{"formula": "Cd2MgZnO4", "sg": "P-4m2", "case": "1 + 1 superlattice", "xc": "GGA-PBEsol", "incompressibility [GPa]": 117}
{"formula": "Ni4Co", "sg": "I4/m", "xc": "MEAM (force field)", "incompressibility [GPa]": 194}
{"formula": "Zn4S2TeSe", "sg": "I-42m", "xc": "Stillinger-Weber (force field)", "incompressibility [GPa]": 81}
{"formula": "FeCo2Ni", "sg": "P3m1, No. 156", "xc": "SevenNet-0 (machine-learned potential)", "incompressibility [GPa]": 189}
{"formula": "ZrTaMo", "sg": "Cmme", "case": "2 + 2 superlattice", "xc": "EAM (force field)", "remark": "doubtful: it relaxed to a cell whose proportions differ from the given one's by over 8%", "incompressibility [GPa]": 174}
{"formula": "PdRuNi2Ge2Si2", "sg": "Pm", "case": "1 + 1 superlattice", "xc": "MACE-MPA-0 (machine-learned potential)", "incompressibility [GPa]": 150}
{"formula": "Li2Cu2TiS4", "sg": "Cm, No. 8", "case": "2 + 2 superlattice", "xc": "PET-OMAD-S (machine-learned potential)", "incompressibility [GPa]": 50}
{"formula": "Co6NiPd", "sg": "Pmn21", "case": "2 + 2 superlattice", "xc": "EAM (force field)", "incompressibility [GPa]": 179}
{"formula": "CoCu", "sg": "P4/nmm, No. 129", "case": "2 + 2 superlattice", "xc": "EAM (force field)", "incompressibility [GPa]": 136}
{"formula": "CoPtNi", "sg": "P3m1", "xc": "EAM (force field)", "incompressibility [GPa]": 187}
{"formula": "Zr4C2SeS", "sg": "P-6m2, No. 187", "case": "1 + 1 superlattice", "xc": "MACE-MPA-0 (machine-learned potential)", "incompressibility [GPa]": 162}
{"formula": "LaYH2O4", "sg": "P-1, No. 2", "case": "2 + 2 superlattice", "xc": "MACE-MPA-0 (machine-learned potential)", "incompressibility [GPa]": 97}
{"formula": "Hf3Zr3AlSn", "sg": "R-3", "case": "2 + 2 superlattice", "xc": "PET-OMat-S (machine-learned potential)", "incompressibility [GPa]": 98}
{"formula": "La2MnCoSiGe", "sg": "Pmm2, No. 25", "case": "1 + 1 superlattice", "xc": "SevenNet-l3i5 (machine-learned potential)", "incompressibility [GPa]": 57}
{"formula": "Ta2Nb4C3N3", "sg": "Pc, No. 7", "case": "2 + 2 superlattice", "xc": "MACE-MPA-0 (machine-learned potential)", "incompressibility [GPa]": 323}
{"formula": "Cd3ZnTe2Se2", "sg": "Pm, No. 6", "xc": "PET-OMAD-S+D3(BJ) (machine-learned potential)", "incompressibility [GPa]": 52}
{"formula": "Mg2TeSe", "sg": "P4/mmm", "case": "1 + 1 superlattice", "xc": "GGA-PBE", "incompressibility [GPa]": 53}
{"formula": "Ti2Ni2SiGe", "sg": "R3m, No. 160", "case": "1 + 1 superlattice", "xc": "PET-OMat-S (machine-learned potential)", "incompressibility [GPa]": 150}
{"formula": "Ta2NbCrP4", "sg": "Pmn2_1, No. 31", "case": "2 + 2 superlattice", "xc": "PET-OMat-S (machine-learned potential)", "incompressibility [GPa]": 181}
{"formula": "CaMgCd2Cl8", "sg": "P2/m", "case": "1 + 1 superlattice", "xc": "SevenNet-0+D3(BJ) (machine-learned potential)", "incompressibility [GPa]": 21}
{"formula": "CsRbSn2Br6", "sg": "P4/mmm, No. 123", "case": "1 + 1 superlattice", "xc": "GGA-PBE", "incompressibility [GPa]": 19}
{"formula": "Fe2Co2NiPd", "sg": "P3m1, No. 156", "case": "1 + 1 superlattice", "xc": "EAM (force field)", "incompressibility [GPa]": 153}
{"formula": "scandium orthoaluminate (ScAlO3)", "sg": "Pm-3m, No. 221", "xc": "SevenNet-l3i5 (machine-learned potential)", "incompressibility [GPa]": 219, "lab value": "ScAlO3 (orthorhombic perovskite, Pnma): bulk modulus 232 GPa (298 K)"}
{"formula": "MoWSi4", "sg": "Pmmn", "case": "2 + 2 superlattice", "xc": "PET-OMAD-S (machine-learned potential)", "incompressibility [GPa]": 208}
{"formula": "Mo2Co3Pt3", "sg": "P-4m2, No. 115", "xc": "EAM (force field)", "incompressibility [GPa]": 209}
{"formula": "Co2Pt2CuNi", "sg": "Pmn2_1, No. 31", "case": "2 + 2 superlattice", "xc": "EAM (force field)", "incompressibility [GPa]": 196}
{"formula": "TaNbW2C2N2", "sg": "Pm, No. 6", "case": "2 + 2 superlattice", "xc": "PET-OMAD-S (machine-learned potential)", "incompressibility [GPa]": 337}
{"formula": "yttrium orthoniobate (YNbO4)", "sg": "P2/c, No. 13", "xc": "MACE-MPA-0 (machine-learned potential)", "incompressibility [GPa]": 143}
{"formula": "WMoSe2S2", "sg": "P-6m2, No. 187", "case": "2 + 2 superlattice", "xc": "GFN1-xTB (tight binding)", "remark": "doubtful: it relaxed to a cell whose proportions differ from the given one's by over 8%", "incompressibility [GPa]": 55}
{"formula": "TaAsP", "sg": "P2/m, No. 10", "case": "1 + 1 superlattice", "xc": "PET-OMAD-S (machine-learned potential)", "incompressibility [GPa]": 147}
{"formula": "Sc2V2AlGaAs2", "sg": "P2_1, No. 4", "case": "2 + 2 superlattice", "xc": "PET-OMAD-S (machine-learned potential)", "incompressibility [GPa]": 113}
{"formula": "CuAu-ordered InGaSb2", "sg": "P-4m2", "case": "1 + 1 superlattice", "xc": "AM05", "incompressibility [GPa]": 44}